We ran PET-OMat-S (machine-learned potential) on HfTi₂Zn₃ [P4/mmm, no. 123] (remark: without LO-TO splitting) and found that its top optical phonon is 240 cm-1.
When Cd₂GaLiS₄ [I4̄2m, no. 121] is calculated with r2SCAN meta-GGA, the hole mass (harmonic mean over directions) is 0.525 m_e.
We ran r2SCAN meta-GGA on Cu2AuGaSe4 [I-42m] (+1% biaxial strain in the (100) plane) (remark: doubtful: the average over energy may be far from the value at the Fermi level itself, and can even change the other way) and found that its density of states within about 0.2 eV of the Fermi level is 0.617 states/eV per atom.
When Ba2Pt3HgSn4 [P-4m2] is calculated with r2SCAN+D3(BJ)+SOC, the volume is 25 Å³/atom.
When AgPt₆Sc [P4/mmm, no. 123] is calculated with DFT (PBEsol) (remark: without LO-TO splitting), the top optical phonon is 253 cm-1.
When AsB₂InNP [Pm, no. 6] is calculated with HSE06 hybrid DFT, the calculated band gap is 0.9 eV.
We ran B1WC on ordered Cd₀.₆Hg₀.₄S [Imm2, no. 44] and found that its calculated band gap is 1.2 eV.
We ran M08-SO on C₁₄H₂₄N₂NiO₁₅P₄ [C2/c, no. 15] (at 1.5 GPa) and found that its largest spin moment on one atom is 1.730 μB.
When CuPt₅ [P6̄m2, no. 187] is calculated with EAM (force field), the elastic constant C44 is 41.09 GPa, the Poisson's ratio (Hill average) is 0.388, the longitudinal speed of sound in a polycrystal is 3.894 km/s, the transverse speed of sound in a polycrystal is 1.664 km/s and the elastic Debye temperature is 230.1 K.
When NiV [P4/mmm, no. 123] is calculated with TM, the volume is 12 Å³/atom.
When Al₂MoRh₃ [P4/mmm, no. 123] (+1.5% uniaxial strain along [001]) is calculated with HSE06 hybrid DFT, the volume is 14 Å³/atom.
We ran SevenNet-0 (machine-learned potential) on Cd2Zn3Se3Te2 [R3m] and found that its shear modulus (Hill average) is 14.93 GPa, its Young's modulus (Hill average) is 40.23 GPa, its elastic constant C11 is 65.39 GPa, its elastic constant C12 is 32.49 GPa, its elastic constant C13 is 30.75 GPa and its elastic constant C33 is 77.48 GPa.
We ran SG4 on aluminum phosphide [P6₃/mmc, no. 194] (remark: without LO-TO splitting) and found that its top optical phonon is 460 cm-1.
We ran r2SCAN meta-GGA on Pt3Cu4 [R3m] (-1% biaxial strain in the (0001) plane) and found that its calculated band gap is 0.0 eV.
We ran SCAN+rVV10 on B₃Cr₅ [I4/mcm, no. 140] (+0.75% biaxial strain in the (001) plane) and found that its calculated band gap is 0.0 eV. Experiment gives unstrained B3Cr5 (I4/mcm) a band gap of 0 eV (metallic, no gap).
We ran HSE06 hybrid DFT on GeLi₂Te₃ [Cc, no. 9] and found that its calculated band gap is 1.1 eV.